Calculated properties

Q: What does ωB97X-D3(BJ) give for the complex between the products InH₂Cl and HCl of the gas-phase InHCl₂ + H₂ protolysis (multiplicity: singlet)?
A: The In-Cl distance (bond that the reaction breaks) is 2.84 Å, the In-Cl Mayer bond order (bond that the reaction breaks) is 0.27, the H-H distance (bond that the reaction breaks) is 3.68 Å, the H-H Mayer bond order (bond that the reaction breaks) is 0.00, the In-H distance (bond that the reaction forms) is 1.70 Å and the In-H Mayer bond order (bond that the reaction forms) is 0.95.